Computed values

amorphous SiO2 with 4.1 OH per nm², reaction O-H* + RuO4 → O-RuO3(OH)* at a full inhibitor layer of benzotriazole (bound by benzotriazole + OH* → C6H4N3* + H2O; 2.1 per nm²), less one molecule per cell,, 1.45 nm² cell
functional: optB88-vdW//r2SCAN+rVV10
remark: not checked against measurements; one patch of a glass that a learned potential made; the reference layer relaxed to a lower form; the slab has a lower form
transition-state energy referenced to the reactants at infinite separation: 0.73 eV
ΔE‡ (from the adsorbed state): 1.31 eV
transition-state destabilization by the inhibitor (positive if raised), inhibited minus uninhibited surface at their respective best sites: 0.20 eV
reaction energy from the separated reactants to the adsorbed products: 0.52 eV

polar Pca2₁ phase of HfO2 with 18.8 cat.% Nd and compensating vacancies on 4.69% of O sites, fully relaxed Hf26Nd6O61 supercell, one special quasi-random structure
functional: r2SCAN+rVV10
remark: the polar phase is strongly distorted
average low-frequency dielectric constant at constant strain: 22.9
static dielectric constant for E ∥ a (long axis), clamped cell: 21.5
static dielectric constant along b at fixed strain: 23.4
ε_33^S (static, polar axis c): 23.6

SiO2/Si(001) stack (structure 2), Si atom (bonded to 1 H at 1.48 Å, 2 O at 1.61 to 1.64 Å and 1 Si at 2.36 Å; bonded to the added H; 0.6 Å into the Si from the interface) at a regular Si-Si bond with added 2 H (charge 0; 1.3 Å into the Si from the interface) in a stack
functional: HSE06 ΔSCF
remark: atoms' shifts narrowly missed their lab check; one small model of the interface; atoms move off their sites; the named bond stays whole, and another breaks; the frozen core made Si's shifts 12% too large in test molecules
Si 2p core-level shift relative to the same atom in the defect-free structure: 0.09 eV

amorphous TiO2 with 4.1 OH/nm², HfCl4 adsorbed on a full inhibitor layer of acetic acid (bound by AcOH + OH* → C2H3O2* + H2O; 4.1 per nm²), less one molecule per cell,, supercell area of 1.46 nm²
functional: r2SCAN+rVV10
remark: one patch of a glass that a learned potential made
closest Cl···H contact, Cl of the molecule to H of the surface: 2.45 Å
closest Hf···O contact, Hf of the molecule to O of the surface: 2.22 Å
elevation of the precursor's Hf above the highest non-hydrogen atom of the undisturbed layer: 1.6 Å
Bader net charge of the adsorbate: -0.06 e

amorphous InGaZnO4 of low density (5.24 g/cm³), Ga atom (bonded to 5 O; 3.91 Å from the defect) at interstitial H (charge +1; as a hydroxyl; nearest metals Ga at 2.5 Å, Zn at 2.5 Å, Zn at 2.9 Å, In at 3.1 Å and In at 3.4 Å)
functional: r²SCAN
remark: such values missed their lab check; a learned potential made the glass; the sign means little, as η is near 1
⁷¹Ga quadrupole coupling constant (C_Q): -12.0 MHz
electric field gradient asymmetry parameter: 0.91

fluorinated m-HfO2(-111) slab with 18.3 F atoms per nm² of surface, N atom (bonded to 2 H and C, and to Hf of the surface; donating 2 H bonds to F) of intact adsorbed aniline, 0.76 nm⁻² coverage
functional: r2SCAN ΔSCF on r2SCAN+rVV10 geometries
remark: its lab check passed, but had no case like this; the surface is metastable, as it has a lower form; a bond of the surface opens
N 1s core-level binding energy (CLBE, from the surface's pre-adsorption vacuum level, aligned to one measured peak): 406.84 eV

gallium zinc oxide (amorphous, 1 Ga per 1 Zn), Zn atom (bonded to 5 O at 1.93 to 2.40 Å), defect-free quenched configuration #1
functional: LAK on r2SCAN geometries
remark: such values missed their lab check; a learned potential made the glass; the sign means little, as η is near 1
nuclear quadrupole coupling constant C_Q of ⁶⁷Zn: 16.0 MHz

aqueous-phase scission of the germanium–silicon bond in GeH(GeH3)2-SiH3 (a molecular model for SiGe) by the HF2⁻ ion, explicit solvation by 3 further H2O, 1 mol dm⁻³ etchant, direct mechanism involving no adduct, as an alternative to the lowest route found
functional: PBE0-D3(BJ)/SMD//B3LYP-D4
remark: this method missed its lab check; ωB97M-V's barriers for Ge and SiGe are far above those from measured etch rates
Gibbs free energy barrier at 25 °C (largest rise from the reactants or any preceding minimum): 188.2 kJ/mol